At the DFT-r2SCAN level, the (011) surface of NiIr2 (Immm) (ending in Ni over Ir) shows a WF of 4.65 eV.